At the MACE-MPA-0 (machine-learned potential) level, Zr2N2O [C2/m, no. 12] ((100) biaxial strain, ε∥ = +3%, ε⊥ = 0) shows a strain energy of 31.69 meV/atom and a direction-averaged in-plane stress σip (positive for tension) of 12.44 GPa.
According to TM, In5AlAs4Sb2 [Pmm2, no. 25] (applied [010]–[100] shear of +3.6%) has a strain energy of 1.862 meV/atom and a shear stress component of 0.571 GPa.
At the SOGGA level, Sr2SiGeH12 [R-3m] (-1.2% biaxial strain in the (0001) plane) shows a strain energy of 1.163 meV/atom and a direction-averaged in-plane stress σip (positive for tension) of -1.376 GPa.
At the PET-OMat-S (machine-learned potential) level, CsTcF6 [R-3m, no. 166] ((0001) biaxial strain, ε∥ = +3%, ε⊥ = 0) shows a strain energy of 2.364 meV/atom and a direction-averaged in-plane stress σip (positive for tension) of 0.558 GPa.
According to rev-vdW-DF2, ordered Hf0.5Zr0.5Se1.75Te0.25 [Pm, no. 6] (under uniaxial strain of +1.5% in the [100] direction) has a strain energy of 1.544 meV/atom and a uniaxial stress σ (positive in tension) of 1.345 GPa.
According to MACE-MPA-0 (machine-learned potential), Ti7Mo6 [R-3m, no. 166] ((0001) biaxial strain, ε∥ = +1.5%, ε⊥ = 0) has a strain energy of 8.264 meV/atom and a direction-averaged in-plane stress σip (positive for tension) of 4.979 GPa.
According to SevenNet-0 (machine-learned potential), RhAlCu2 [Pmm2, no. 25] (-2% biaxial strain parallel to (001)) has a strain energy of 4.689 meV/atom and a direction-averaged in-plane stress σip (positive for tension) of -2.823 GPa.
At the LAK level, SrGa2 [P6/mmm] (+3% uniaxial strain along [1-100]) (remark: doubtful) shows a strain energy of 8.569 meV/atom.
At the PBEsol level, NaBa2O6At [Fm-3m, no. 225] (under uniaxial strain of -1.2% in the [001] direction) shows a strain energy of 1.120 meV/atom and a uniaxial stress σ (positive in tension) of -1.837 GPa.
At the PET-OMat-S (machine-learned potential) level, ordered W0.5Mo0.5PAs [Cm, no. 8] (+0.75% biaxial strain parallel to (010)) shows a strain energy of 1.518 meV/atom and a direction-averaged in-plane stress σip (positive for tension) of 2.031 GPa.
At the r²SCAN+D3(BJ) level, ScICl [P1] (-1.5% biaxial strain in the (001) plane) shows a strain energy of 3.621 meV/atom and a direction-averaged in-plane stress σip (positive for tension) of -1.196 GPa.
At the SevenNet-0+D3(BJ) (machine-learned potential) level, GaAlSTeSe [P1, no. 1] ((100) biaxial strain, ε∥ = -1.5%, ε⊥ = 0) shows a strain energy of 3.607 meV/atom and a direction-averaged in-plane stress σip (positive for tension) of -1.609 GPa.
At the SevenNet-l3i5+D3(BJ) (machine-learned potential) level, Ga3AlN3P [R3m, no. 160] (-1.5% biaxial strain parallel to (0001)) shows a strain energy of 4.791 meV/atom and a direction-averaged in-plane stress σip (positive for tension) of -4.069 GPa.
At the rev-vdW-DF2 level, TlGaSSe [P3m1, no. 156] (under uniaxial strain of +2.25% in the [1-100] direction) shows a strain energy of 1.982 meV/atom and a uniaxial stress σ (positive in tension) of 1.135 GPa.
At the MEAM (force field) level, A15 V3Pt (-2% biaxial strain parallel to (001)) shows a strain energy of 11.82 meV/atom and a direction-averaged in-plane stress σip (positive for tension) of -6.975 GPa.
At the PBEsol level, In7P5As2 [I-4m2] (+4.5% biaxial strain in the (100) plane, other dimensions held) shows a strain energy of 44.24 meV/atom and a direction-averaged in-plane stress σip (positive for tension) of 5.464 GPa.
According to GFN1-xTB (tight binding), ordered GaP0.6As0.4 [C2, no. 5] (applied [010]–[001] shear of +3.38%) has a strain energy of 3.608 meV/atom and a shear stress component of 1.508 GPa.
According to LDA, Ba2MgSeO6 [Fm-3m, no. 225] (-2.4% biaxial strain parallel to (001)) has a strain energy of 11.22 meV/atom and a direction-averaged in-plane stress σip (positive for tension) of -6.306 GPa.
According to LDA, NbCo4Pt [F-43m, no. 216] (+3% biaxial strain parallel to (001)) has a strain energy of 27.12 meV/atom and a direction-averaged in-plane stress σip (positive for tension) of 11.35 GPa.
At the PET-OMAD-S (machine-learned potential) level, orthorhombic nickel monogermanide (applied [100]–[001] shear of +1.2%) shows a strain energy of 0.584 meV/atom and a shear stress component of 1.165 GPa.
According to r²SCAN, Cd2Ge3O8 [C2/m, no. 12] (under uniaxial strain of +2.4% in the [100] direction) has a strain energy of 3.014 meV/atom and a uniaxial stress σ (positive in tension) of 3.727 GPa.
According to SOGGA, Cu2CdGeS2Te2 [Fmm2, no. 42] (under uniaxial strain of -0.75% in the [001] direction) has a strain energy of 0.178 meV/atom and a uniaxial stress σ (positive in tension) of -0.322 GPa.
According to PBEsol, In2Al5Sb6As [R3m, no. 160] ((0001) biaxial strain, ε∥ = -4.5%, ε⊥ = 0) (remark: doubtful: two programs disagree under PBEsol) has a strain energy of 52.33 meV/atom.
At the PBEsol level, Ag3TeSe4 [Cmmm, no. 65] (under uniaxial strain of +1% in the [001] direction) shows a strain energy of 0.358 meV/atom and a uniaxial stress σ (positive in tension) of 0.537 GPa.
According to MACE-MPA-0+D3(BJ) (machine-learned potential), wurtzite CdSe [P63mc] (-1.2% uniaxial strain along [1-100]) has a strain energy of 0.410 meV/atom and a uniaxial stress σ (positive in tension) of -0.374 GPa.
At the r²SCAN level, GaAl4N2P3 [R3m, no. 160] ((10-10) biaxial strain, ε∥ = +1.6%, ε⊥ = 0) shows a strain energy of 6.812 meV/atom and a direction-averaged in-plane stress σip (positive for tension) of 4.119 GPa.
According to SevenNet-l3i5 (machine-learned potential), LuSiO [R-3m, no. 166] (applied [11-20]–[1-100] shear of +2.25%) has a strain energy of 1.097 meV/atom and a shear stress component of 0.982 GPa.
According to SevenNet-l3i5 (machine-learned potential), SnPtO4 [Cmmm, no. 65] (+0.75% biaxial strain parallel to (100)) has a strain energy of 2.031 meV/atom and a direction-averaged in-plane stress σip (positive for tension) of 3.533 GPa.
At the r²SCAN level, chalcopyrite CdSnP2 [I-42d] (-3% biaxial strain in the (001) plane) shows a strain energy of 13.23 meV/atom and a direction-averaged in-plane stress σip (positive for tension) of -2.790 GPa.
According to PBEsol, ordered AlP0.5As0.5 [R3m, no. 160] (-1.6% biaxial strain parallel to (10-10)) has a strain energy of 5.585 meV/atom and a direction-averaged in-plane stress σip (positive for tension) of -2.561 GPa.
According to BEEF-vdW, rhombohedral elemental bismuth [R-3m, no. 166] (applied [1-100]–[11-20] shear of +2.25%) has a strain energy of 0.950 meV/atom and a shear stress component of 0.388 GPa.
According to r²SCAN, A15 V3Au (+1.5% biaxial strain parallel to (111)) (remark: doubtful) has a strain energy of 4.747 meV/atom.